Calculated properties

Task: estimate the PBE result for the (11-20) surface of TiNb3C2N2 in P-6m2 (slab thickness = 4.6 Å).
Answer: surface energy σ 2.8 J m⁻²

Task: estimate the LDA result for the (100) surface of Ru3Ga in I4/mmm (7.4 Å film) (remark: doubtful: it includes the strain energy of another functional's geometry).
Answer: surface energy σ 2.8 J m⁻²

Q: What does optB86b-vdW give for a freestanding sheet of 2H-SnS2 (thickness of 2 layers)?
A: The average electron effective mass is 0.39 mₑ.

Task: estimate the PET-MAD-S 1.6 (machine-learned potential) result for an As_Si center (next to 3 Hf, 4 Pt and 3 Si) in HfPtSi2 in Pmn21 (1 out of 16).
Answer: substitutional energy 0.9 eV

Q: What does PBEsol give for CaSn3SeS3 in P4/mmm?
A: The polycrystalline shear modulus in the Voigt-Reuss-Hill approximation is 31.17 GPa, the polycrystalline Young's modulus (Hill) is 79.66 GPa, the highest zone-center phonon frequency of the computed cell is 219.8 cm^-1 and the ΔE_mix vs. Pm-3m CaSn3Se4 and Pm-3m CaSn3S4 is 13.18 meV/atom.

Task: estimate the PBEsol result for the (010) surface of CdTaVO6 in Cm (slab thickness = 5.5 Å).
Answer: mean nearest-neighbour (NN) spacing 1.817 angstrom, vertical distance between the film's topmost and bottommost nuclei 5.682 angstrom and minimum interatomic distance 1.637 angstrom

Q: What does PBEsol give for the (100) surface of In4GaPAs4 in I-4m2 (slab thickness = 8.4 Å)?
A: The mean nearest-neighbour (NN) spacing is 2.544 angstrom, the vertical distance between the film's topmost and bottommost nuclei is 6.947 angstrom and the minimum interatomic distance is 2.436 angstrom.

Q: What does rev-vdW-DF2 give for a neutral Mo_Se center (next to 3 Ta) in TaMoSe4 in P-6m2 (supercell of 24 atoms)?
A: The avg. 1NN radial relaxation around the defect (+ outward, − inward) is -0.093 angstrom and the largest host-atom relaxation distance is 0.277 angstrom.

Task: estimate the PBE result for Hf2Si2PI in P4mm.
Answer: lattice parameter along the a axis 3.582 angstrom and lattice parameter c 9.367 angstrom

Task: estimate the r2SCAN result for a Mo_Ti center in TiNbAlC in P-3m1 (1 out of 8).
Answer: lattice parameter along the a axis 3.075 angstrom, lattice parameter c 13.80 angstrom, average distance from the dopant site to its 3 nearest neighbors 2.116 angstrom and volumetric strain based on volume per atom -0.631 %

Q: What does LDA give for the (11-20) surface of CdMgTe2 in P3m1 (9.1 Å film)?
A: The surface energy σ is 0.4 J m⁻².

Q: What does AM05 give for Hf substituting for Ti in TiO2 in I4/m (1 in 12) (remark: doubtful: it includes the strain energy of another functional's geometry)?
A: The substitutional energy is -1.1 eV.

Q: What does PBEsol give for ZnCdSn2O6 in R3?
A: The m_h* (harmonic average over directions) is 2.404 mₑ and the ΔE_mix vs. R-3 CdSnO3 and R-3 ZnSnO3 is 8.391 meV/atom.

Q: What does SevenNet-l3i5 (machine-learned potential) give for a neutral O_i center in CSi3 in Pm (supercell of 24 atoms, under carbon-rich conditions)?
A: The ΔE_f is -3.1 eV.

Task: estimate the PBE+D3(BJ) result for a neutral K vacancy in KCl in Immm (under -1% of biaxial strain in the (110) plane, 32-atom cell).
Answer: M_tot per cell 1 μB and largest local spin magnetic moment μ_spin 0.085 μB

Task: estimate the SCAN result for the (010) surface of Ga3PAs2 in Imm2 (slab thickness = 5.9 Å).
Answer: VBM depth below vacuum 5.4 eV

Q: What does SCAN give for the (100) surface of Co2HfSi2 in I4/mmm (slab thickness = 7.4 Å)?
A: The DOS within ~0.2 eV of E_F is 0.827 states/eV per atom.

Task: estimate the PBE result for the (001) surface of C54 TiGe2 in Fddd (8.8 Å film).
Answer: mean nearest-neighbour (NN) spacing 2.619 angstrom, vertical distance between the film's topmost and bottommost nuclei 6.793 angstrom and minimum interatomic distance 2.582 angstrom

Q: What does PBEsol give for the (10-10) surface of K2Sb2HfS6 in P-3 (5.9 Å film)?
A: The mean nearest-neighbour (NN) spacing is 2.610 angstrom, the vertical distance between the film's topmost and bottommost nuclei is 4.503 angstrom and the minimum interatomic distance is 2.480 angstrom.

Q: What does LDA give for the (11-20) surface of CdGePAs in R3m (4.1 Å film)?
A: The VBM depth below vacuum is 5.6 eV.

Task: estimate the WC result for the (100) surface of MgZn2O3 in Cmc21 (slab thickness = 9.7 Å).
Answer: electron affinity 4.4 eV

Q: What does PBEsol give for a C_N center in WC-type VN (with 12.5% carbon) (remark: doubtful)?
A: The DOS within ~0.4 eV of E_F is 0.354 states/eV per atom.

Task: estimate the PET-MAD-S 1.6 (machine-learned potential) result for K3AuSi3Ge in Pmn21.
Answer: E_form -0.2 eV/atom

Task: estimate the PBEsol result for Ge in P-3m1 (biaxially strained by -2% in the (0001) plane).
Answer: computed E_LUMO − E_HOMO 0.047 eV